Calculated properties

BiAsSe [Pnma], (210) surface, ending in BiAsSe over BiAsSe by r2SCAN+rVV10 => surface energy 0.7 J/m2
InS3Sb [#62], Te_Sb defect by r2SCAN+rVV10 with HSE06 band edges => transition level above valence band (+1/0) 1.42 eV, transition level below conduction band (+1/0) 0.71 eV, transition level above valence band (0/-1) 1.45 eV, transition level below conduction band (0/-1) 0.68 eV
AlInRh4Sc2 [#123], (001) facet, outermost layer half a plane of ScIn, subsurface 2 Rh by r²SCAN => outer atoms move out from slab middle (Sc) -0.30 Å, outer atoms move out from slab middle (In) -0.02 Å
alpha-AlC2Ti3, dilute solid solution of iridium by r²SCAN (remark: it replaces Al; with a chemical potential of -0.78 eV for the replaced atom) => heat of solution from its element -0.52 eV
Ba3P6Si4 [#11], V_P defect, Wyckoff position 4f (0.29, 0.0, 0.18), growth conditions most favorable for the defect by r2SCAN with HSE06 band edges => formation energy with Fermi level at valence band top (charge +3) 0.67 eV, formation energy with Fermi level at valence band top (charge +2) 0.74 eV, formation energy with Fermi level at valence band top (charge +1) 0.63 eV, formation energy with Fermi level at valence band top (charge 0) 1.71 eV
cubic Rb2TiF6 [Fm-3m], (110) surface, ending in 2 F over Rb2TiF2 by r²SCAN => filled surface states above valence top 0.33 eV, tensile surface stress averaged over directions 0.0 N/m
STeZn2 [#8], H_i defect by r2SCAN with HSE06 band edges => zero phonon line (hole capture at charge 0) 1.48 eV, relaxation energy (hole capture at charge 0) 1.65 eV
CrFInO4 [#12], (001) facet, outermost layer F, subsurface InO2, from the bulk band edges by HSE => ionization energy 10.4 eV
AlTi8 [#139], (110) facet, outermost layer 3 Ti, subsurface Ti2Al by r²SCAN => tensile surface stress averaged over directions 1.8 N/m
Dion–Jacobson layered perovskite BiCsNb2O7, (100) facet, outermost layer half a plane of Cs, subsurface O by r²SCAN => outer atoms move out from slab middle (Cs) -0.52 Å
Mo2O9Zn3 [#11], (100) facet, outermost layer 2 O, subsurface O, Zn and Mo, from the bulk band edges by HSE => electron affinity 3.6 eV
AgBaFSe [#129], N_Se defect by r2SCAN with HSE06 band edges => unpaired electrons (charge +1) 2, unpaired electrons (charge 0) 1, unpaired electrons (charge -1) 0.00
N5Ti6 [#12], (131) facet, outermost layer N5Ti6, subsurface N5Ti6 by r²SCAN => outer atoms move out from slab middle (Ti) -0.10 Å, outer atoms move out from slab middle (N) 0.07 Å
CuFSeSr [#129], (102) facet, outermost layer CuF, subsurface SrSe by r²SCAN => filled surface states above valence top 0.30 eV, tensile surface stress averaged over directions 0.8 N/m
Al2Au2Sr [#129], (001) facet, outermost layer half a plane of Sr, subsurface Al and, on the other side, outermost layer half a plane of Sr, subsurface Au by r²SCAN => mean surface energy 1.10 J/m², mean tensile surface stress averaged over directions -0.3 N/m
Li4O5W [#2], Ta_W defect by DD-RSH-CAM => transition level above valence band (0/-1) 2.29 eV, transition level below conduction band (0/-1) 4.35 eV
AlN2Sc3 [#194], (10-10) facet, outermost layer 0.5 Al (out of ScAl), subsurface Sc (out of ScN), N (out of ScN), ScAl0.5 (out of ScAl) and ScN by r²SCAN => tensile surface stress averaged over directions 1.3 N/m
cubic perovskite BaO3V, (111) facet, outermost layer V, subsurface BaO3 and, on the other side, outermost layer BaO3, subsurface V by r²SCAN => mean surface energy 1.20 J/m², mean tensile surface stress averaged over directions -2.7 N/m
Bi2La4Sn [#122], (001) facet, outermost layer 2 Bi, subsurface 2 La by r2SCAN+rVV10 => work function 3.6 eV
Cd3Mg2Se5 [#119], Mg_Cd defect, 2a site (0, 0, 0), most favorable growth conditions for the defect by r2SCAN+rVV10 with HSE06 band edges => formation energy with Fermi level at valence band top (charge 0) 0.01 eV
wurtzite AlN, (V_Al + O_N) complex by r²SCAN (remark: v_Al can rearrange into a lower defect) => binding energy (positive if they attract) (O_N(+1) + v_Al(0) → O_N–v_Al(+1)) 1.14 eV, binding energy (positive if they attract) (O_N(+1) + v_Al(-1) → O_N–v_Al(0)) 2.12 eV, binding energy (positive if they attract) (O_N(+1) + v_Al(-2) → O_N–v_Al(-1)) 2.58 eV, binding energy (positive if they attract) (O_N(+1) + v_Al(-3) → O_N–v_Al(-2)) 3.01 eV
SrSc2O4 [Cmcm], (100) surface, ending in SrSc2O4 over SrSc2O4 by r²SCAN => outer atoms move out from slab middle (Sr) 0.21 Å, outer atoms move out from slab middle (Sc) -0.26 Å
alpha-MgH2 [P42/mnm], (110) surface, ending in H over Mg2H2, from the bulk band edges by HSE => electron affinity 2.4 eV
CrF12Sb2 [#2] by r2SCAN+U+rVV10 => layer electron affinity 5.50 eV, layer net moment 4 μB per formula unit, layer thickness between outermost nuclei 7.29 Å, layer spacing in the crystal 8.12 Å, shortest contact between layers 2.77 Å
Be2Se3Zn [#9], V_Be^{0} defect, Wyckoff 4a, (x, y, z) = (-0.0, 0.42, 0.0), Be-rich chemical potentials by r²SCAN => unrelaxed formation energy 3.98 eV
CdS3Zn2 [#9], (010) facet, outermost layer CdZnS, subsurface S by r²SCAN => surface energy 0.5 J/m2
C6H12N2NiO6 [#4], (001) facet, outermost layer H, subsurface OH2 (out of CONH3), C (out of CH), COH, H (out of CH), CNH (out of CONH3) and O, from the bulk band edges by r2SCAN+U+rVV10 => electron affinity 2.0 eV
Cu2MnTe3 [#11] by r2SCAN+rVV10 => computed layer band gap 0.00 eV
BeP4Si2Zn [#82], (110) facet, outermost layer ZnSiP2, subsurface BeSiP2, from the bulk band edges by HSE => ionization energy 5.9 eV
diamond cubic Si [Fd-3m], Te on Si's site next to Zn on Si's site by r²SCAN => lowest energy found relative to the nearest pair (charge 0, 3.85 Å apart) 1.00 eV, lowest energy found relative to the nearest pair (charge 0, 4.52 Å apart) 1.19 eV, lowest energy found relative to the nearest pair (charge 0, 5.45 Å apart) 1.36 eV
c-In2O3, (201) facet, outermost layer half a plane of O, subsurface O (out of InO2), In, InO (out of InO2), half a plane of O and O by r²SCAN => surface energy 1.5 J/m2
NaPrTe2 [Fd-3m], interstitial Te, in the growth that favours it most by r2SCAN+rVV10 with HSE06 band edges => formation energy with Fermi level at valence band top (charge +2) 1.19 eV, formation energy with Fermi level at valence band top (charge +1) 1.74 eV, formation energy with Fermi level at valence band top (charge 0) 2.02 eV